First-principles data

crystal	symmetry	system	experiment	functional	remark	result
ZnTiN2	P-4m2	temperature: 300, grain: 20	-	Boltzmann equation in r²SCAN	-	average κ_L at 300 K (BTE, r2SCAN) 39.28 W/(m·K); smallest eigenvalue of the κ_L tensor at 300 K (r2SCAN-BTE) 29.33 W/(m·K); anisotropy factor κ_lat(max)/κ_lat(min) at T = 300 K from the BTE with the r2SCAN meta-GGA 1.51; average relative linewidth ⟨Γ/ω⟩ at 300 K from the r2SCAN phonon Boltzmann equation 0.97 %; proportion of κ_L due to wave-like phonon tunnelling at 300 K (Boltzmann equation, r2SCAN) 0.32 %; mean phonon thermal conductivity κ_ph at 300 K and 20 nm grain size calculated with the r2SCAN functional 8.9 W/(m·K)
InLa3Po6	Cmc2_1	temperature: 300	-	Boltzmann equation in r²SCAN	-	average κ_L at 300 K (BTE, r2SCAN) 0.98 W/(m·K); smallest eigenvalue of the κ_L tensor at 300 K (r2SCAN-BTE) 0.90 W/(m·K); anisotropy factor κ_lat(max)/κ_lat(min) at T = 300 K from the BTE with the r2SCAN meta-GGA 1.19; average relative linewidth ⟨Γ/ω⟩ at 300 K from the r2SCAN phonon Boltzmann equation 1.91 %; proportion of κ_L due to wave-like phonon tunnelling at 300 K (Boltzmann equation, r2SCAN) 8.89 %
ScAsSe3	Pnma	temperature: 300	-	Boltzmann equation in r²SCAN+rVV10	-	average κ_L at 300 K (BTE, r2SCAN) 3.96 W/(m·K); lattice thermal conductivity along the least conductive direction at 300 K (dispersion-corrected r2SCAN) 1.59 W/(m·K); r2SCAN+rVV10 anisotropy ratio (max/min) of the lattice thermal conductivity at 300 K 4.9; mode-averaged phonon linewidth normalized by frequency at 300 K in r2SCAN with van der Waals corrections 1.5 %; proportion of κ_L due to wave-like phonon tunnelling at 300 K (Boltzmann equation, r2SCAN) 3.82 %
digallium pentatelluride	I4/m	temperature: 300	-	Boltzmann equation in r²SCAN+rVV10	-	average κ_L at 300 K (BTE, r2SCAN) 3.13 W/(m·K); smallest eigenvalue of the κ_L tensor at 300 K (r2SCAN-BTE) 2.54 W/(m·K); anisotropy factor κ_lat(max)/κ_lat(min) at T = 300 K from the BTE with the r2SCAN meta-GGA 1.69; average relative linewidth ⟨Γ/ω⟩ at 300 K from the r2SCAN phonon Boltzmann equation 1.19 %; proportion of κ_L due to wave-like phonon tunnelling at 300 K (Boltzmann equation, r2SCAN) 1.50 %
Pt3SeS2	C2/c	temperature: 300	-	Boltzmann equation in r²SCAN	-	average κ_L at 300 K (BTE, r2SCAN) 39.11 W/(m·K); smallest eigenvalue of the κ_L tensor at 300 K (r2SCAN-BTE) 37.99 W/(m·K); anisotropy factor κ_lat(max)/κ_lat(min) at T = 300 K from the BTE with the r2SCAN meta-GGA 1.07; average relative linewidth ⟨Γ/ω⟩ at 300 K from the r2SCAN phonon Boltzmann equation 0.29 %; proportion of κ_L due to wave-like phonon tunnelling at 300 K (Boltzmann equation, r2SCAN) 0.30 %
aluminium monosulfide	R-3m	temperature: 300	-	Boltzmann equation in r²SCAN+rVV10	-	average κ_L at 300 K (BTE, r2SCAN) 30.07 W/(m·K); lattice thermal conductivity along the least conductive direction at 300 K (dispersion-corrected r2SCAN) 2.73 W/(m·K); anisotropy factor κ_lat(max)/κ_lat(min) at T = 300 K from the BTE with the r2SCAN meta-GGA 16.01; mode-averaged phonon linewidth normalized by frequency at 300 K in r2SCAN with van der Waals corrections 0.7 %; proportion of κ_L due to wave-like phonon tunnelling at 300 K (Boltzmann equation, r2SCAN) 0.12 %
Tl2GaTiAs3O12	P2_13	temperature: 300	-	Boltzmann equation in r²SCAN	-	average κ_L at 300 K (BTE, r2SCAN) 0.99 W/(m·K); smallest eigenvalue of the κ_L tensor at 300 K (r2SCAN-BTE) 0.99 W/(m·K); anisotropy factor κ_lat(max)/κ_lat(min) at T = 300 K from the BTE with the r2SCAN meta-GGA 1.00; average frequency-normalised phonon broadening at 300 K at the r2SCAN level 5.8 %; r2SCAN coherence fraction κ_C/(κ_P + κ_C) at 300 K 79 %
InSbSi2Te6	R3	temperature: 300	-	Boltzmann equation in r²SCAN+rVV10	-	average κ_L at 300 K (BTE, r2SCAN) 1.74 W/(m·K); smallest eigenvalue of the κ_L tensor at 300 K (r2SCAN-BTE) 0.70 W/(m·K); anisotropy factor κ_lat(max)/κ_lat(min) at T = 300 K from the BTE with the r2SCAN meta-GGA 3.26; average relative linewidth ⟨Γ/ω⟩ at 300 K from the r2SCAN phonon Boltzmann equation 2.03 %; proportion of κ_L due to wave-like phonon tunnelling at 300 K (Boltzmann equation, r2SCAN) 5.73 %
TlLiS	P4/nmm	temperature: 300	-	Boltzmann equation in r²SCAN+rVV10	-	average κ_L at 300 K (BTE, r2SCAN) 1.05 W/(m·K); average relative linewidth ⟨Γ/ω⟩ at 300 K from the r2SCAN phonon Boltzmann equation 6.09 %; proportion of κ_L due to wave-like phonon tunnelling at 300 K (Boltzmann equation, r2SCAN) 12.34 %
rock-salt MgS	Fm-3m	temperature: 300	-	Boltzmann equation in r²SCAN	-	average κ_L at 300 K (BTE, r2SCAN) 16.96 W/(m·K); lattice thermal conductivity along the least conductive direction at 300 K (r2SCAN) 17.0 W/(m·K); anisotropy factor κ_lat(max)/κ_lat(min) at T = 300 K from the BTE with the r2SCAN meta-GGA 1.00; average relative linewidth ⟨Γ/ω⟩ at 300 K from the r2SCAN phonon Boltzmann equation 1.34 %; proportion of κ_L due to wave-like phonon tunnelling at 300 K (Boltzmann equation, r2SCAN) 1.20 %
Y2Mo3O12	C2/c	temperature: 300	-	Boltzmann equation in r²SCAN	-	average κ_L at 300 K (BTE, r2SCAN) 1.45 W/(m·K); smallest eigenvalue of the κ_L tensor at 300 K (r2SCAN-BTE) 1.34 W/(m·K); anisotropy factor κ_lat(max)/κ_lat(min) at T = 300 K from the BTE with the r2SCAN meta-GGA 1.13; average frequency-normalised phonon broadening at 300 K at the r2SCAN level 4.1 %; proportion of κ_L due to wave-like phonon tunnelling at 300 K (Boltzmann equation, r2SCAN) 38.00 %
RhAsSe	P213	temperature: 300	-	Boltzmann equation in r²SCAN	-	average κ_L at 300 K (BTE, r2SCAN) 26.61 W/(m·K); smallest eigenvalue of the κ_L tensor at 300 K (r2SCAN-BTE) 26.61 W/(m·K); anisotropy factor κ_lat(max)/κ_lat(min) at T = 300 K from the BTE with the r2SCAN meta-GGA 1.00; average relative linewidth ⟨Γ/ω⟩ at 300 K from the r2SCAN phonon Boltzmann equation 0.16 %; proportion of κ_L due to wave-like phonon tunnelling at 300 K (Boltzmann equation, r2SCAN) 0.60 %
wurtzite AlN	P63mc	temperature: 300, grain: 20	thermal conductivity = 2.5 W/(cm K) (single crystal, 300 K, grown by sublimation)	Boltzmann equation in r²SCAN+rVV10	-	average κ_L at 300 K (BTE, r2SCAN) 346.42 W/(m·K); smallest eigenvalue of the κ_L tensor at 300 K (r2SCAN-BTE) 320.46 W/(m·K); anisotropy factor κ_lat(max)/κ_lat(min) at T = 300 K from the BTE with the r2SCAN meta-GGA 1.12; average relative linewidth ⟨Γ/ω⟩ at 300 K from the r2SCAN phonon Boltzmann equation 0.19 %; proportion of κ_L due to wave-like phonon tunnelling at 300 K (Boltzmann equation, r2SCAN) 0.03 %; average κ_lat (r2SCAN+vdW, 300 K, grain size 20 nm) 36.8 W/(m·K)
AuZnCuSiTe4	I-4	temperature: 300	-	Boltzmann equation in r²SCAN+rVV10	-	average κ_L at 300 K (BTE, r2SCAN) 1.07 W/(m·K); smallest eigenvalue of the κ_L tensor at 300 K (r2SCAN-BTE) 0.80 W/(m·K); anisotropy factor κ_lat(max)/κ_lat(min) at T = 300 K from the BTE with the r2SCAN meta-GGA 1.51; average relative linewidth ⟨Γ/ω⟩ at 300 K from the r2SCAN phonon Boltzmann equation 3.89 %; proportion of κ_L due to wave-like phonon tunnelling at 300 K (Boltzmann equation, r2SCAN) 8.05 %
In2CuNaTe4	I-4	temperature: 300	-	Boltzmann equation in r²SCAN	-	average κ_L at 300 K (BTE, r2SCAN) 1.63 W/(m·K); smallest eigenvalue of the κ_L tensor at 300 K (r2SCAN-BTE) 1.52 W/(m·K); anisotropy factor κ_lat(max)/κ_lat(min) at T = 300 K from the BTE with the r2SCAN meta-GGA 1.11; average relative linewidth ⟨Γ/ω⟩ at 300 K from the r2SCAN phonon Boltzmann equation 2.54 %; proportion of κ_L due to wave-like phonon tunnelling at 300 K (Boltzmann equation, r2SCAN) 4.00 %
digallium tritelluride	Cc	temperature: 300	Ga2Te3 (defect zinc blende, F-43m): thermal conductivity = 0.469 W/(m K) (lattice part)	Boltzmann equation in r²SCAN+rVV10	-	average κ_L at 300 K (BTE, r2SCAN) 3.30 W/(m·K); smallest eigenvalue of the κ_L tensor at 300 K (r2SCAN-BTE) 2.55 W/(m·K); anisotropy factor κ_lat(max)/κ_lat(min) at T = 300 K from the BTE with the r2SCAN meta-GGA 1.52; average relative linewidth ⟨Γ/ω⟩ at 300 K from the r2SCAN phonon Boltzmann equation 1.07 %; proportion of κ_L due to wave-like phonon tunnelling at 300 K (Boltzmann equation, r2SCAN) 1.96 %
Mg4YKSe6	P-3m1	temperature: 300	-	Boltzmann equation in r²SCAN	-	average κ_L at 300 K (BTE, r2SCAN) 7.21 W/(m·K); lattice thermal conductivity along the least conductive direction at 300 K (r2SCAN) 2.67 W/(m·K); ratio of the largest to the smallest principal lattice thermal conductivity at 300 K calculated with r2SCAN 3.6; average frequency-normalised phonon broadening at 300 K at the r2SCAN level 1.0 %; proportion of κ_L due to wave-like phonon tunnelling at 300 K (Boltzmann equation, r2SCAN) 2.00 %
BeZnP2ON4	Cmc2_1	temperature: 300, grain: 20	-	Boltzmann equation in r²SCAN	-	average κ_L at 300 K (BTE, r2SCAN) 46.64 W/(m·K); smallest eigenvalue of the κ_L tensor at 300 K (r2SCAN-BTE) 26.81 W/(m·K); anisotropy factor κ_lat(max)/κ_lat(min) at T = 300 K from the BTE with the r2SCAN meta-GGA 2.90; average relative linewidth ⟨Γ/ω⟩ at 300 K from the r2SCAN phonon Boltzmann equation 0.52 %; proportion of κ_L due to wave-like phonon tunnelling at 300 K (Boltzmann equation, r2SCAN) 0.40 %; mean phonon thermal conductivity κ_ph at 300 K and 20 nm grain size calculated with the r2SCAN functional 10.9 W/(m·K)
K2NaAgAl4S8	P212121	temperature: 300	-	Boltzmann equation in r²SCAN+rVV10	-	average κ_L at 300 K (BTE, r2SCAN) 0.70 W/(m·K); smallest eigenvalue of the κ_L tensor at 300 K (r2SCAN-BTE) 0.54 W/(m·K); anisotropy factor κ_lat(max)/κ_lat(min) at T = 300 K from the BTE with the r2SCAN meta-GGA 1.51; mode-averaged phonon linewidth normalized by frequency at 300 K in r2SCAN with van der Waals corrections 5.8 %; relative coherence contribution to the lattice thermal conductivity at 300 K (dispersion-corrected r2SCAN) 61 %
VCu3SeS3	R3m	temperature: 300, grain: 50	-	Boltzmann equation in r²SCAN+rVV10	-	average κ_L at 300 K (BTE, r2SCAN) 10.74 W/(m·K); smallest eigenvalue of the κ_L tensor at 300 K (r2SCAN-BTE) 10.33 W/(m·K); anisotropy factor κ_lat(max)/κ_lat(min) at T = 300 K from the BTE with the r2SCAN meta-GGA 1.12; average relative linewidth ⟨Γ/ω⟩ at 300 K from the r2SCAN phonon Boltzmann equation 1.18 %; proportion of κ_L due to wave-like phonon tunnelling at 300 K (Boltzmann equation, r2SCAN) 0.61 %; average κ_lat (r2SCAN+vdW, 300 K, grain size 50 nm) 3.2 W/(m·K)
In2ZnGeN4	Pmn2_1	temperature: 300, grain: 20	-	Boltzmann equation in r²SCAN+rVV10	-	average κ_L at 300 K (BTE, r2SCAN) 34.75 W/(m·K); smallest eigenvalue of the κ_L tensor at 300 K (r2SCAN-BTE) 33.08 W/(m·K); anisotropy factor κ_lat(max)/κ_lat(min) at T = 300 K from the BTE with the r2SCAN meta-GGA 1.15; average relative linewidth ⟨Γ/ω⟩ at 300 K from the r2SCAN phonon Boltzmann equation 0.65 %; proportion of κ_L due to wave-like phonon tunnelling at 300 K (Boltzmann equation, r2SCAN) 0.37 %; average κ_lat (r2SCAN+vdW, 300 K, grain size 20 nm) 5.3 W/(m·K)
CsInSb4	C2	temperature: 300	-	Boltzmann equation in r²SCAN+rVV10	-	average κ_L at 300 K (BTE, r2SCAN) 0.84 W/(m·K); smallest eigenvalue of the κ_L tensor at 300 K (r2SCAN-BTE) 0.40 W/(m·K); anisotropy factor κ_lat(max)/κ_lat(min) at T = 300 K from the BTE with the r2SCAN meta-GGA 3.22; average relative linewidth ⟨Γ/ω⟩ at 300 K from the r2SCAN phonon Boltzmann equation 2.06 %; proportion of κ_L due to wave-like phonon tunnelling at 300 K (Boltzmann equation, r2SCAN) 4.23 %
ReNbSe4	Pmma	temperature: 300	-	Boltzmann equation in r²SCAN+rVV10	relaxed again to a volume 9% larger than its try's	average κ_L at 300 K (BTE, r2SCAN) 24.18 W/(m·K); lattice thermal conductivity along the least conductive direction at 300 K (dispersion-corrected r2SCAN) 2.44 W/(m·K); anisotropy factor κ_lat(max)/κ_lat(min) at T = 300 K from the BTE with the r2SCAN meta-GGA 14.78; mode-averaged phonon linewidth normalized by frequency at 300 K in r2SCAN with van der Waals corrections 0.3 %; proportion of κ_L due to wave-like phonon tunnelling at 300 K (Boltzmann equation, r2SCAN) 0.17 %
Ba2Si3O12Te2	P2_13	temperature: 300	-	Boltzmann equation in r²SCAN	-	average κ_L at 300 K (BTE, r2SCAN) 1.36 W/(m·K); smallest eigenvalue of the κ_L tensor at 300 K (r2SCAN-BTE) 1.36 W/(m·K); anisotropy factor κ_lat(max)/κ_lat(min) at T = 300 K from the BTE with the r2SCAN meta-GGA 1.00; average frequency-normalised phonon broadening at 300 K at the r2SCAN level 3.5 %; proportion of κ_L due to wave-like phonon tunnelling at 300 K (Boltzmann equation, r2SCAN) 39.05 %